r²SCAN+SOC gives the (001) face of Nb2Ti3C4 (No. 12) (19.6 Å film) an average DOS within approximately ±0.2 eV of the Fermi level of 0.447 states/eV per atom.

HSE06 predicts that the (001) face of Rh2W (No. 141) (17.2 Å film) has an average DOS within approximately ±0.2 eV of the Fermi level of 0.517 states/eV per atom.

r2SCAN gives the (11-20) surface of Ag2Cu2In (R-3m) (10.1 Å film) an average DOS within approximately ±0.2 eV of the Fermi level of 0.365 states/eV per atom.

PBEsol gives the (110) face of AgScLa2 (No. 99) (15.1 Å film) an average DOS within approximately ±0.2 eV of the Fermi level of 1.315 states/eV per atom.

v2-sregTM predicts that CoFe2 (No. 164) has an average DOS within approximately ±0.2 eV of the Fermi level of 0.304 states/eV per atom, a degree of spin polarisation around EF of -8.07 % and a highest spin magnetic moment among all atomic sites of 2.740 μ_B.

HSE06 predicts that the (10-10) face of Cu3Co2Zr3 (No. 189) (17.0 Å film) has an average DOS within approximately ±0.2 eV of the Fermi level of 0.611 states/eV per atom.

HISS gives Zr3Ir2RhGa3 (P-62m) an average DOS within approximately ±0.2 eV of the Fermi level of 0.384 states/eV per atom.

LDA gives SrMgPtGa2 (Imm2) an average DOS within approximately ±0.2 eV of the Fermi level of 0.544 states/eV per atom.

LDA predicts that the (001) surface of LaScIn (P4/nmm) (7.8 Å film) (remark: doubtful) has an average DOS within approximately ±0.2 eV of the Fermi level of 1.388 states/eV per atom.

r²SCAN+D3(BJ)+SOC predicts that the (11-20) face of AgPdZr (No. 194) (4.7 Å film) has an average DOS within approximately ±0.2 eV of the Fermi level of 0.794 states/eV per atom.

SCAN+rVV10 gives Cu3Co2Ti3 (No. 189) an average DOS within approximately ±0.2 eV of the Fermi level of 0.558 states/eV per atom.

rev-vdW-DF2 gives the (101) face of Ga2InTe4 (No. 121) (16.3 Å film) an average DOS within approximately ±0.2 eV of the Fermi level of 0.417 states/eV per atom.

r²SCAN+D3(BJ)+SOC predicts that the (110) face of AlPtY2 (No. 123) (7.5 Å film) has an average DOS within approximately ±0.2 eV of the Fermi level of 0.742 states/eV per atom.

r²SCAN+SOC gives the (0001) face of Pd3IrAs8 (No. 148) (10.4 Å film) an average DOS within approximately ±0.2 eV of the Fermi level of 0.470 states/eV per atom.

WC gives SnCu3 (No. 194) an average DOS within approximately ±0.2 eV of the Fermi level of 0.260 states/eV per atom.

HSE06 predicts that the (10-10) face of ZnCuBa2 (No. 194) (7.7 Å film) (remark: doubtful: the k-mesh, or the interpolation on it, may be too coarse) has an average DOS within approximately ±0.2 eV of the Fermi level of 0.738 states/eV per atom.

LDA gives a (110) slab of RuV (about 8 Å thick, with Cu for the outermost Ru) an average DOS within approximately ±0.2 eV of the Fermi level of 1.356 states/eV per atom, a degree of spin polarisation around EF of 12.46 % and a highest spin magnetic moment among all atomic sites of 1.473 μ_B.

HSE06 gives the (100) surface of LaZr2Ir2 (I4/mmm) (9.0 Å film) an average DOS within approximately ±0.2 eV of the Fermi level of 1.025 states/eV per atom.

PBEsol gives the (11-20) face of PbCdEu (No. 186) (7.5 Å film) an average DOS within approximately ±0.2 eV of the Fermi level of 1.687 states/eV per atom, a degree of spin polarisation around EF of 76.98 % and a highest spin magnetic moment among all atomic sites of 6.934 μ_B.

r2SCAN predicts that the (100) face of Al2GaAuLa (No. 44) (6.5 Å film) (remark: doubtful) has an average DOS within approximately ±0.2 eV of the Fermi level of 0.440 states/eV per atom.

HSE06 predicts that ZnCo2V2 (No. 127) has an average DOS within approximately ±0.2 eV of the Fermi level of 0.420 states/eV per atom.

PBEsol gives the (110) face of ZnRhZrMg (No. 216) (9.1 Å film) an average DOS within approximately ±0.2 eV of the Fermi level of 0.775 states/eV per atom.

PBEsol predicts that a (100) film of Pd2AuIn2 (about 11 Å thick (on the ordered crystal's own axes), with Sn for the outermost In) has an average DOS within approximately ±0.2 eV of the Fermi level of 0.363 states/eV per atom.

HSE06 gives the (001) surface of Hf4NbN5 (I4/m) (6.7 Å film) (remark: doubtful) an average DOS within approximately ±0.2 eV of the Fermi level of 0.182 states/eV per atom.